Calculated properties

With r2SCAN+U, we obtain for FeO (ferrous oxide) (space group C2/c) (remark: with a line 84% as strong at 269 cm⁻¹) a phonon frequency with the largest IR intensity of 372 1/cm.